r2SCAN run on SiC [P63] finished: interband spacing to the next-higher band at the electron band edge = 0.70 eV, smallest energy separation to the next band among states near the valence band maximum = 0.00 eV, hole effective mass in the lightest direction = 0.50 m0, maximum eigenvalue of the hole effective-mass tensor = 3.44 m0, energy separation between the VBM and the opposite-spin valence band edge = 0.00 eV, splitting between the top two valence bands at the VBM = 0.07 eV; vs expt.: SiC (α, P63mc): hole mass = 1 m_e (weighted average)